bare Rh(111), reaction MoO2Cl2 → MoO2Cl* + Cl*, 0.99 nm² cell | rev-vdW-DF2//r2SCAN+rVV10 (remark: not checked against measurements; its electronic state is in doubt; r2SCAN+rVV10's magnetism here may be an artefact) | reaction energy (from the separated reactants to the adsorbed products, with the surface annealed): -2.60 eV
disordered RuO₂ on Ru(0001) with an OH density of 3.8 nm⁻² (ruthenium native-oxide model), reaction Ru(EtCp)2 → C14H17Ru* + H* (by C-H scission; Ru(EtCp)2 = bis(ethylcyclopentadienyl)ruthenium) at a full inhibitor layer of bis(dimethylamino)dimethylsilane (bound by SiMe2(NMe2)2 + H* → SiC4H12N* + C2H7N; 1.9 per nm²), surface cell area 1.57 nm² | rev-vdW-DF2//r2SCAN+rVV10 (remark: not checked against measurements; its electronic state is in doubt; one patch of a glass that a learned potential made) | reaction energy (from the separated reactants to the adsorbed products): 2.22 eV
F-terminated amorphous HfO₂ (6.7 F nm⁻²), reaction HfCl4 → HfCl3* + Cl*, surface cell area 1.19 nm² | r2SCAN+rVV10 (remark: not checked against measurements; one patch of a glass that a learned potential made; the slab has a lower form) | reaction energy (from the separated reactants to the adsorbed products): -1.98 eV
amorphous Si3N4 with 4.3 NH2 and 4.3 NH per nm², carrying the product of N-H* + Ru(cymene)(chd) → N-Ru(cymene)(chd·H)*, reaction Ru(cymene)(chd·H)* + H2 → RuH(cymene)(chd·H)* + H* (with that H on an atom that held the fragment), surface cell area 1.16 nm² | optB88-vdW//r2SCAN+rVV10 (remark: not checked against measurements; its edge-sharing tetrahedra may be unusually reactive; one patch of a glass that a learned potential made; the reference surface relaxed to a lower form; the slab has a lower form; the surface rearranged as it relaxed) | reaction energy (from the separated reactants to the adsorbed products): 0.28 eV
2×1 reconstruction of the Si₀.₅Ge₀.₅ (100) surface terminated with one chlorine per dimerized atom, reaction Cl* + PH2(tBu) → PH(tBu)* + HCl (PH2(tBu) = (tert-butyl)phosphine), surface cell area 1.22 nm² | rev-vdW-DF2//r2SCAN+rVV10 (remark: not checked against measurements; one random arrangement of the alloy; the gaseous product is hardly bound there) | reaction energy (from the separated reactants to the adsorbed products): 0.39 eV
bare Ir(111) surface, reaction Ru(EtCp)2 → Ru(EtCp)* + EtCp* (Ru(EtCp)2 = bis(ethylcyclopentadienyl)ruthenium), surface cell area 1.02 nm² | r2SCAN+rVV10 (remark: not checked against measurements) | reaction energy (from the separated reactants to the adsorbed products, with the surface annealed): -3.47 eV
bare Co(0001) surface, reaction CoCp(CO)2 → C7H4CoO2* + H* (by C-H scission; CoCp(CO)2 = dicarbonyl(cyclopentadienyl)cobalt), surface cell area 0.84 nm² | optB88-vdW//r2SCAN+rVV10 (remark: not checked against measurements; other bonds change too) | reaction energy (from the separated reactants to the adsorbed products, with the surface annealed): -1.82 eV
bare W(110), reaction Ru(tmm)(CO)3 → C7H5O3Ru* + H* (by C-H scission; Ru(tmm)(CO)3 = tricarbonyl(trimethylenemethane)ruthenium) at a full inhibitor layer of aniline (bound by aniline → C6H6N* + ½ H2; 2.7 per nm²), 1.48 nm² cell | optB88-vdW//r2SCAN+rVV10 (remark: not checked against measurements) | reaction energy (from the separated reactants to the adsorbed products): 0.49 eV
amorphous InGaZnO₄ with 6.9 OH/nm², reaction O-H* + HfCp(NMe2)3 → O-Hf(C5H5)(NMe2)2* + HNMe2 (HfCp(NMe2)3 = (cyclopentadienyl)tris(dimethylamido)hafnium), surface cell area 1.16 nm² | rev-vdW-DF2//r2SCAN+rVV10 (remark: not checked against measurements; one patch of a glass that a learned potential made; the slab has a lower form) | reaction energy (from the separated reactants to the adsorbed products): -1.99 eV | reaction energy (from the separated reactants to the separated products): -1.50 eV | desorption energy of the gaseous product: 0.49 eV
bare Pt(111) surface, reaction Ru(tmm)(CO)3 → Ru(tmm)(CO)2* + CO* (Ru(tmm)(CO)3 = tricarbonyl(trimethylenemethane)ruthenium) at a full inhibitor layer of acetic acid (bound by AcOH → C2H3O2* + ½ H2; 7.2 per nm²), less one molecule per cell,, surface cell area 1.67 nm² | r2SCAN+rVV10 (remark: not checked against measurements; a spectator ligand has slipped on or left its metal; a surface atom is drawn up, over an unknown barrier; includes a rearrangement of the surface; the inhibitors move aside, over an unknown barrier) | reaction energy (from the separated reactants to the adsorbed products): 1.56 eV
rutile SnO₂(110) bearing 4.7 on-top (terminal) OH and 4.7 bridging OH per square nanometre, reaction O-[C3H9Si]* + MoO2Cl2 → O-MoOCl2(O[C3H9Si])* at a full inhibitor layer of (dimethylamino)trimethylsilane (bound by SiMe3(NMe2) + H* → SiC3H9* + C2H7N; 2.3 per nm²), less one molecule per cell,, surface cell area 1.29 nm² | optB88-vdW//r2SCAN+rVV10 (remark: not checked against measurements; sensitive to the slab's thickness) | reaction energy (from the separated reactants to the adsorbed products): -0.71 eV
bare Cu(111), reaction Ru(chd)(CO)3 → Ru(CO)3* + chd* (Ru(chd)(CO)3 = tricarbonyl(1,3-cyclohexadiene)ruthenium) at a full inhibitor layer of acetylacetone (enol) (bound by Hacac → C5H7O2* + ½ H2; 2.7 per nm²), less one molecule per cell,, 1.48 nm² cell | optB88-vdW//r2SCAN+rVV10 (remark: not checked against measurements; the inhibitors move aside, over an unknown barrier) | reaction energy (from the separated reactants to the adsorbed products): -0.96 eV
amorphous Al₂O₃ with 7.2 OH/nm², reaction C4H7O2* + H2 → nPrCOOH + H* at a full inhibitor layer of butanoic acid (bound by nPrCOOH + OH* → C4H7O2* + H2O; 4.5 per nm²), surface cell area 1.11 nm² | ωB97M-V//r2SCAN+rVV10 (remark: r2SCAN+rVV10 missed its lab check on layers' densities and losses; one patch of a glass that a learned potential made; the reference surface relaxed to a lower form; the slab has a lower form) | reaction energy (from the separated reactants to the adsorbed products): 1.32 eV | reaction energy (from the separated reactants to the separated products): 2.19 eV | desorption energy of the gaseous product: 0.87 eV
amorphous SiO₂ with 4.1 OH/nm², reaction [C8H17O3P]H* + Hf(NMe2)4 → [C8H17O3P]Hf(NMe2)3* + HNMe2 (Hf(NMe2)4 = tetrakis(dimethylamido)hafnium) at a full inhibitor layer of octylphosphonic acid (bound by OctPO3H2 + OH* → PC8H18O3* + H2O; 4.1 per nm²), less one molecule per cell,, surface cell area 1.45 nm² | HSE06-D3(BJ)//r2SCAN+rVV10 (remark: not checked against measurements; one patch of a glass that a learned potential made; the reference layer relaxed to a lower form; the slab has a lower form) | reaction energy (from the separated reactants to the adsorbed products): -1.31 eV
bare TiN(100), reaction [C4H9S]* + GaCl3 → Cl* + [C4H9S]GaCl2 at a full inhibitor layer of butanethiol (bound by BuSH → C4H9S* + ½ H2; 5.6 per nm²), less one molecule per cell,, 1.78 nm² cell | optB88-vdW//r2SCAN+rVV10 (remark: not checked against measurements; the reference layer relaxed to a lower form) | reaction energy (from the separated reactants to the separated products): 0.14 eV
hydroxylated w-ZnO(0001) with 5.6 bridging OH nm⁻², reaction HfCl4 → HfCl3* + Cl* at a full inhibitor layer of butanethiol (bound by BuSH + OH* → C4H9S* + H2O; 5.5 per nm²), less one molecule per cell,, surface cell area 1.44 nm² | rev-vdW-DF2//r2SCAN+rVV10 (remark: not checked against measurements; in the adsorbed product the ligand only bridges to the surface; other bonds change too; the polar slab has an unscreened field) | reaction energy (from the separated reactants to the adsorbed products): -0.95 eV